Ti3W3Ru7 [R3m], -2.4% biaxial strain in the (0001) plane / PBEsol / DOS near EF (about ±0.4 eV): 1.155 states/eV per atom / strain energy: 26.48 meV per atom / mean in-plane normal stress in the tension-positive convention: -12.38 GPa
zinc-blende SiGe [F-43m] / WC / CBM effective mass: 0.26 mₑ
KYF₄ (potassium yttrium tetrafluoride) [R3̄m] / PBEsol (remark: without LO-TO splitting) / highest-frequency Γ mode without LO–TO splitting: 450 cm^-1
AgInCuSn [Pmn21] / PBEsol / mean atomic volume: 19.9 Å^3/atom
CuBr (copper monobromide), 2D sheet / PBEsol / CBM effective mass: 0.41 mₑ
Fe₄Co₃Pt [Cmmm], +2% axial strain in the [010] direction / PBE / DOS near EF (about ±0.2 eV): 0.997 states/eV per atom / spin polarisation near the Fermi level: -69.45 % / largest single-site spin moment (m_max): 2.811 μ_B / strain energy: 0.957 meV per atom / uniaxial stress σ (positive in tension): 1.031 GPa
ordered In₀.₅Al₀.₂₅Ga₀.₂₅P₀.₇₅As₀.₂₅ [Pmm2], at 1 gigapascals / r2SCAN / static relative permittivity: 11.8
Zr2SnPtSe8, sheet / HSE06 / EA: 5.19 eV